DFT results

Q: What does r2SCAN+rVV10 give for a single Ru atom adsorbed on the W(110) surface at a biaxial tensile strain of 1.5%?
A: The nearest-neighbour distance to W at the preferred adsorption site is 2.40 Å, the elevation above the unadsorbed surface's outermost atom at the energetically lowest site is 1.77 Å, the Bader charge at the most stable site is -0.66 e and the absolute Hirshfeld spin moment of the adatom at its most stable site is 0.00 Bohr magnetons.